{"compound": "Ti4Si2CdSb5", "space_group": "C2", "system": "dopants on nearby sites", "method": "LDA", "remark": "doubtful: it includes the strain energy of another functional's geometry", "defect–defect interaction energy (negative if attractive) [eV]": 0.333}
{"compound": "Na8SbSe7", "space_group": "Cm", "system": "distant dopant pair", "method": "MACE-MPA-0 (machine-learned potential)", "defect–defect interaction energy (negative if attractive) [eV]": -0.063}